{"compound": "LaBiAl2O6", "space_group": "Fm-3m", "method": "GGA-PBEsol", "volume [Å³ per atom]": 11}
{"compound": "ordered W0.25Mo0.75N", "space_group": "P-3m1, #164", "method": "DFT-LDA", "lattice constant a [Å]": 2.821, "lattice constant c [Å]": 11.28, "density [g/cm³]": 11.28, "mean distance to the nearest neighbour [Å]": 2.149}
{"compound": "CdHgZnS3", "space_group": "Cm, #8", "method": "PW91", "remark": "doubtful: it includes the strain energy of another functional's geometry", "formation energy [eV per atom]": -0.6}
{"compound": "Mn4AuZn3", "space_group": "P4/mmm, #123", "system": "-1% uniaxial strain parallel to [100]", "method": "GGA-PBE", "magnetic moment [μB per atom]": 1.7}
{"compound": "indium nitride", "space_group": "F-43m, #216", "system": "-4.5% (001) biaxial strain", "method": "r2SCAN meta-GGA", "energy relative to the unstrained cell [meV/atom]": 31.37, "mean in-plane stress, positive in tension [GPa]": -7.417}
{"compound": "GeSb2SeTe3", "system": "atomically thin sheet, in-plane strain: -0.5%, biaxial", "method": "HSE06@PBE", "remark": "doubtful", "ionization energy [eV]": 4.8}
{"compound": "lutetium scandate", "space_group": "R3m, #160", "system": "under uniaxial strain of +3% in the [0001] direction, other dimensions fixed", "method": "PET-OMat-S (machine-learned potential)", "energy relative to the unstrained cell [meV/atom]": 7.578, "uniaxial stress, positive in tension [GPa]": 6.028}
{"compound": "FePSe3", "space_group": "R-3, #148", "system": "-0.5% (0001) biaxial strain", "method": "PBE+D3(BJ)", "remark": "doubtful", "lattice constant a [Å]": 6.129, "lattice constant c [Å]": 17.22, "density [g/cm³]": 5.758, "mean distance to the nearest neighbour [Å]": 2.303, "shortest distance from Fe to its first shell of neighbours [Å]": 2.379, "longest distance from Fe to its first shell of neighbours [Å]": 2.395}